crystal	case	theory	remark	⁶⁷Zn NQCC (C_Q) [MHz]
low-density amorphous InGaZnO4 (5.24 g/cm³)	Zn atom (bonded to 4 O; 2.42 Å from the defect) at interstitial H (charge -1; as a hydroxyl; nearest metals Zn at 2.4 Å, Zn at 2.4 Å, Ga at 2.7 Å, In at 3.0 Å and Zn at 3.4 Å)	HSE06 on r2SCAN geometries	such values missed their lab check; a learned potential made the glass; metals trap two of the electrons, and in HSE06 such forms are almost never as stable as charge +1; includes a lasting rearrangement of the glass	-19.4